DD-RSH-CAM predicts that Ge replacing Bi in orthorhombic BiGaO3 [Pmc2_1] (sublattice concentration 1/6) (remark: doubtful) has a calculated widest band gap in the vicinity of the Fermi level of 2.094 eV. vdW-DF3-opt2 gives MgCd3STe3 [R3m] a calculated widest band gap in the vicinity of the Fermi level of 0.423 eV and a calculated energy separation between the highest filled and lowest empty states of 0.423 eV.